{"formula": "Ni3Fe", "sg": "Fm-3m", "xc": "r²SCAN", "remark": "doubtful: it includes the strain energy of another functional's geometry", "E − E(R-3m) [meV atom⁻¹]": 14.36}
{"formula": "SiSn", "sg": "Fm-3m", "xc": "GFN1-xTB (tight binding)", "E − E(R-3m) [meV atom⁻¹]": -90.70}
{"formula": "GeSb2Te4", "sg": "I-4m2", "xc": "WC", "remark": "doubtful: it includes the strain energy of another functional's geometry", "E − E(R-3m) [meV atom⁻¹]": 16.61}
{"formula": "zinc-blende SiGe", "sg": "F-43m", "xc": "GGA-PBEsol", "E − E(R-3m) [meV atom⁻¹]": 7.27}
{"formula": "GaS", "sg": "F-43m", "xc": "PET-OMat-S (machine-learned potential)", "remark": "doubtful: it includes the strain energy of another functional's geometry", "E − E(R-3m) [meV atom⁻¹]": 434.8}
{"formula": "face-centered cubic Ag", "xc": "optB88-vdW", "remark": "doubtful", "E − E(R-3m) [meV atom⁻¹]": 2.06}
{"formula": "MgCl2", "sg": "Pmma", "xc": "LDA", "remark": "doubtful: it includes the strain energy of another functional's geometry", "E − E(R-3m) [meV atom⁻¹]": 149.5}
{"formula": "CdCl2", "sg": "Fm-3m", "xc": "PBE+D2", "remark": "doubtful: it includes the strain energy of another functional's geometry", "E − E(R-3m) [meV atom⁻¹]": 238.0}
{"formula": "MgS2", "sg": "P63/mmc", "xc": "LDA (VWN)", "remark": "doubtful: it includes the strain energy of another functional's geometry", "E − E(R-3m) [meV atom⁻¹]": 2.39}
{"formula": "HfSnO4", "sg": "P21/c", "xc": "LDA", "remark": "doubtful: it includes the strain energy of another functional's geometry", "E − E(R-3m) [meV atom⁻¹]": -70.80}
{"formula": "α-ScHO2", "sg": "Pnma", "xc": "rev-vdW-DF2", "E − E(R-3m) [meV atom⁻¹]": -57.91}
{"formula": "Mg3ZnO4", "sg": "Pm-3m", "xc": "GGA-PBEsol", "E − E(R-3m) [meV atom⁻¹]": -4.61}
{"formula": "Ni3Cu", "sg": "Cmmm", "xc": "EAM (force field)", "E − E(R-3m) [meV atom⁻¹]": 57.33}
{"formula": "In2PAs", "sg": "R3m", "xc": "PET-OMat-S (machine-learned potential)", "E − E(R-3m) [meV atom⁻¹]": -217.2}
{"formula": "CrS2", "sg": "I-42d", "xc": "LDA", "remark": "doubtful: it includes the strain energy of another functional's geometry", "E − E(R-3m) [meV atom⁻¹]": 324.7}
{"formula": "Cd2SeTe", "sg": "R3m", "xc": "BLYP", "E − E(R-3m) [meV atom⁻¹]": -208.9}